Calculated properties

Formula  Space group  System  Theory  Remark  Result
RbCrSe2  R3m  neutral Cu interstitial defect (Cu_i), cell size N_atoms = 28  optB88-vdW+U  -  total spin moment ms of the cell 22 Bohr magnetons; maximum local spin moment 3.496 Bohr magnetons
InGa4Al2As7  R3m  neutral As vacancy (V_As) (site 2 of 7), cell size N_atoms = 42  r²SCAN+D3(BJ)  -  total spin moment ms of the cell 1 Bohr magnetons; maximum local spin moment 0.138 Bohr magnetons
BiFeAl2O6  R3  neutral O vacancy (V_O) (4-fold site), cell size N_atoms = 40  r2SCAN  not the ground state  total spin moment ms of the cell 18 Bohr magnetons; maximum local spin moment 3.927 Bohr magnetons
cupric molybdate-III  -  substitutional Cl on the O site (Cl_O) (next to 1 Cu and 2 Mo), x_Cl = 12.5%  PBEsol+SOC  not the ground state  total spin moment ms of the cell 0.994 Bohr magnetons; maximum local spin moment 0.425 Bohr magnetons; maximum magnitude of the site-projected orbital moment 0.069 Bohr magnetons
Sr3ScRhO6  R-3c  Ag substituting for Sr, 1 in 12  PBEsol  doubtful  total spin moment ms of the cell 0.443 Bohr magnetons; maximum local spin moment 0.060 Bohr magnetons
In6P2As3Sb  P-4m2  substitutional Sn on the Sb site (Sn_Sb), substitution level 1/4  HSE06  doubtful  total spin moment ms of the cell 1 Bohr magnetons
ilmenite cadmium metastannate  R-3  substitutional Cr on the Sn site (Cr_Sn), substitution level 1/8  TM  -  total spin moment ms of the cell 2 Bohr magnetons; maximum local spin moment 1.888 Bohr magnetons
Nb4SnSe8  F-43m  substitutional Sb on the Sn site (Sb_Sn), substitution level 1/4  PBEsol  doubtful  total spin moment ms of the cell 0.410 Bohr magnetons; maximum local spin moment 0.127 Bohr magnetons
ZnC4H2O4  C2/c  substitutional P on the C site (P_C) (next to 1 H), substitution level 1/16  r2SCAN  -  total spin moment ms of the cell 1 Bohr magnetons; maximum local spin moment 0.333 Bohr magnetons
HgO (mercury monoxide)  P3221  substitutional Co on the Hg site (Co_Hg), x_Co = 16.7%  optPBE-vdW  -  total spin moment ms of the cell 3.045 Bohr magnetons; maximum local spin moment 2.541 Bohr magnetons
wolframite-type magnesium molybdate  -  substitutional Ag on the Mo site (Ag_Mo), x_Ag = 25%  r2SCAN  -  total spin moment ms of the cell 1 Bohr magnetons; maximum local spin moment 0.413 Bohr magnetons
CdFe2O4 (cadmium iron oxide)  I41/amd  neutral interstitial O (O_i), cell size N_atoms = 28  WC  -  total spin moment ms of the cell 0.035 Bohr magnetons; maximum local spin moment 3.744 Bohr magnetons
Ti2S3 (dititanium trisulfide)  R-3  substitutional Co on the Ti site (Co_Ti) (site 2 of 3), substitution level 1/12  HSE12s  doubtful  total spin moment ms of the cell 1 Bohr magnetons
Ga4Al3P3As4  Cm  neutral H interstitial defect (H_i), cell size N_atoms = 28  r²SCAN+rVV10  -  total spin moment ms of the cell 1 Bohr magnetons; maximum local spin moment 0.082 Bohr magnetons
B-diniobium pentoxide  -  substitutional Al on the Nb site (Al_Nb), substitution level 1/8  r²SCAN+rVV10  -  total spin moment ms of the cell 2 Bohr magnetons; maximum local spin moment 0.795 Bohr magnetons
Ba2MnS3  Pnma  substitutional Al on the Mn site (Al_Mn), x_Al = 25%  mBEEF  not the ground state; doubtful: the moment doesn't fit the electron count, so bands are partly filled on this k-mesh  total spin moment ms of the cell 14.66 Bohr magnetons; maximum local spin moment 4.332 Bohr magnetons